Calculated properties

We ran r2SCAN on Sm<sub>3</sub>Os [Pnma] and found that its unscreened Drude plasma energy is 2.05 eV, its minimum unscreened plasma energy over polarizations is 1.94 eV, its lowest plasmon frequency is 12.88 eV, its fraction of incident sunlight absorbed by an opaque specimen is 42 %, its T<sub>vis</sub> of a 10 nm film is 20 % and its hyperbolic bandwidth is 0.00 eV. We ran r2SCAN on MgAu2Al [P63/mmc] and found that its unscreened Drude plasma energy is 6.60 eV, its minimum unscreened plasma energy over polarizations is 5.19 eV, its lowest plasmon frequency is 12.27 eV, its negative of the ratio of the real to the imaginary part of the permittivity at 633 nm is 0.14, its fraction of incident sunlight absorbed by an opaque specimen is 33 % and its T<sub>vis</sub> of a 10 nm film is 19 %. We ran r2SCAN on Pd<sub>4</sub>Au<sub>3</sub> [C2/m] and found that its unscreened Drude plasma energy is 5.18 eV, its minimum unscreened plasma energy over polarizations is 4.51 eV, its negative of the ratio of the real to the imaginary part of the permittivity at 633 nm is 0.47, its fraction of incident sunlight absorbed by an opaque specimen is 34 %, its T<sub>vis</sub> of a 10 nm film is 26 % and its hyperbolic bandwidth is 0.00 eV. When CaPtGa<sub>2</sub> [Cmcm] is calculated with r2SCAN, the unscreened Drude plasma energy is 5.32 eV, the minimum unscreened plasma energy over polarizations is 4.22 eV, the lowest plasmon frequency is 13.59 eV, the negative of the ratio of the real to the imaginary part of the permittivity at 633 nm is 0.13, the fraction of incident sunlight absorbed by an opaque specimen is 40 % and the T<sub>vis</sub> of a 10 nm film is 30 %. When In<sub>4</sub>BiTe<sub>2</sub> [C2/m] is calculated with r2SCAN+rVV10, the unscreened Drude plasma energy is 3.66 eV, the minimum unscreened plasma energy over polarizations is 2.23 eV, the lowest plasmon frequency is 13.00 eV, the fraction of incident sunlight absorbed by an opaque specimen is 45 %, the T<sub>vis</sub> of a 10 nm film is 29 % and the hyperbolic bandwidth is 0.00 eV. When Mg<sub>2</sub>Au<sub>2</sub>Bi [P4/mbm] is calculated with r2SCAN, the unscreened Drude plasma energy is 7.10 eV, the minimum unscreened plasma energy over polarizations is 6.29 eV, the lowest plasmon frequency is 10.68 eV, the negative of the ratio of the real to the imaginary part of the permittivity at 633 nm is 0.30, the fraction of incident sunlight absorbed by an opaque specimen is 24 % and the T<sub>vis</sub> of a 10 nm film is 15 %. When SrPt<sub>2</sub>Cd<sub>4</sub> [P4<sub>2</sub>/mnm] is calculated with r2SCAN, the unscreened Drude plasma energy is 5.43 eV, the minimum unscreened plasma energy over polarizations is 5.02 eV, the lowest plasmon frequency is 8.00 eV, the negative of the ratio of the real to the imaginary part of the permittivity at 633 nm is 0.64, the fraction of incident sunlight absorbed by an opaque specimen is 36 % and the T<sub>vis</sub> of a 10 nm film is 35 %. When Y<sub>3</sub>Cu<sub>3</sub>Ga<sub>8</sub> [Immm] is calculated with r2SCAN, the unscreened Drude plasma energy is 3.02 eV, the minimum unscreened plasma energy over polarizations is 2.81 eV, the lowest plasmon frequency is 14.47 eV, the negative of the ratio of the real to the imaginary part of the permittivity at 633 nm is 0.02, the fraction of incident sunlight absorbed by an opaque specimen is 40 % and the T<sub>vis</sub> of a 10 nm film is 16 %. We ran r2SCAN on Ir<sub>3</sub>PdGa<sub>4</sub> [P4/mmm] and found that its unscreened Drude plasma energy is 5.07 eV, its minimum unscreened plasma energy over polarizations is 4.52 eV, its lowest plasmon frequency is 19.69 eV, its negative of the ratio of the real to the imaginary part of the permittivity at 633 nm is 0.11, its fraction of incident sunlight absorbed by an opaque specimen is 41 % and its T<sub>vis</sub> of a 10 nm film is 33 %. We ran r2SCAN on Sc<sub>3</sub>CoB<sub>7</sub> [Cmcm] and found that its unscreened Drude plasma energy is 2.34 eV, its minimum unscreened plasma energy over polarizations is 1.88 eV, its lowest plasmon frequency is 20.38 eV, its fraction of incident sunlight absorbed by an opaque specimen is 53 %, its T<sub>vis</sub> of a 10 nm film is 32 % and its hyperbolic bandwidth is 0.00 eV. When LaY<sub>2</sub>Mg<sub>3</sub>Rh<sub>2</sub>Pt [Amm2] is calculated with r2SCAN, the unscreened Drude plasma energy is 2.95 eV, the minimum unscreened plasma energy over polarizations is 2.52 eV, the lowest plasmon frequency is 11.71 eV, the negative of the ratio of the real to the imaginary part of the permittivity at 633 nm is 0.16, the fraction of incident sunlight absorbed by an opaque specimen is 39 % and the T<sub>vis</sub> of a 10 nm film is 24 %. When L12 Fe<sub>3</sub>Ga is calculated with r2SCAN, the unscreened Drude plasma energy is 3.69 eV, the lowest plasmon frequency is 18.24 eV, the negative of the ratio of the real to the imaginary part of the permittivity at 633 nm is 0.64, the fraction of incident sunlight absorbed by an opaque specimen is 35 %, the T<sub>vis</sub> of a 10 nm film is 20 % and the mean interband ε″ (800–2500 nm) is 48.